DFT results

Pd4CuAl (C2/m) by r2SCAN meta-GGA -> bare Drude plasma energy 6.15 eV, minimum unscreened plasma energy over polarizations 5.77 eV, −ε1/ε2 at 633 nm 0.53, solar absorptance αs (opaque) 34 %, daylight transmittance of a 10 nm film 29 %, energy width ΔE of the hyperbolic window 0.00 eV
Hf4RuCu (P4/mmm) by r2SCAN meta-GGA -> elastic constant C11 263 GPa, elastic constant C12 79.3 GPa, elastic constant C13 96.6 GPa, elastic constant C33 201 GPa, elastic constant C44 66.4 GPa, elastic constant C66 59.1 GPa
Ti2CBi (Pmmn) by r2SCAN+rVV10 -> electric field gradient Vzz at C -0.12 ×10²¹ V/m², C quadrupolar asymmetry parameter ηQ 0.04, electric field gradient Vzz at Bi 53.5 ×10²¹ V/m², Bi quadrupolar asymmetry parameter ηQ 0.35, size of the Bi NMR quadrupolar coupling CQ 546 MHz, highest zero-field quadrupole resonance frequency of the Bi nuclei 90.0 MHz
Sc6Ge2SbS3 (C2/m) by r2SCAN meta-GGA -> bulk modulus B0 83 GPa
K2NiF6 (Fm-3m) by GW (G₀W₀@r2SCAN) -> calculated min. direct gap 5.87 eV, quasiparticle renormalization factor Z at the VBM 0.73, quasiparticle renormalization factor Z at the CBM 0.75
K3Ce(PO4)2 (P2_1/m) by r2SCAN+U -> bulk modulus B0 56 GPa
RbVBP2O8(OH) (P21/c) by r2SCAN+U -> elastic constant C44 28.4 GPa, elastic constant C55 31.7 GPa, elastic constant C66 53.0 GPa, elastic constant C15 17.7 GPa, elastic constant C25 18.2 GPa, elastic constant C35 13.7 GPa
La2Rh3Ge (R-3m) by r2SCAN meta-GGA -> energy width ΔE of the hyperbolic window 0.00 eV, ⟨ε2^inter⟩ (800–2500 nm) 34
BaSiP2 (I-42d) by r2SCAN+rVV10 -> electron DOS effective mass 0.47 m_0, effective DOS Nc (T = 300 K) 8e+18 cm^-3, E_CB2 − E_CB1 1.81 eV, mh 0.62 m_0, valence band DOS mass 0.65 m_0, Nv at 300 K 1.3e+19 cm^-3
SrNiZnGe2 (I-4m2) by r2SCAN meta-GGA -> bulk modulus B0 79 GPa
C11H16Cl3N3OV (P2_1) by r2SCAN+rVV10 -> C 2p orbital occupancy per atom 2.8, VBM-referenced center of mass of the occupied C 2p partial DOS -5.45 eV, O 2p orbital occupancy per atom 4.5, VBM-referenced center of mass of the occupied O 2p partial DOS -3.63 eV, Cl 3p orbital occupancy per atom 5.6, VBM-referenced center of mass of the occupied Cl 3p partial DOS -2.44 eV
MgTi2CrIr2Al2 (P-4m2) by r2SCAN meta-GGA -> elastic constant C11 333 GPa, elastic constant C12 62.1 GPa, elastic constant C13 136 GPa, elastic constant C33 248 GPa, elastic constant C44 134 GPa, elastic constant C66 65.2 GPa